crystal	case	functional	remark	shortest edge of the pseudocubic cell [Å]	middle edge of the pseudocubic cell [Å]	longest edge of the pseudocubic cell [Å]
tetragonal (P42/nmc) Hf0.5Zr0.5O2 with Sc on 6.25% of the cation sites and compensating vacancies on 1.56% of the O sites	clamped to the polar phase's (001) plane at -2% biaxial strain, in its own lowest orientation, one quasi-random Hf15Zr15Sc2O63 cell	DFT (LDA)	not checked against measurements	4.896	5.048	5.083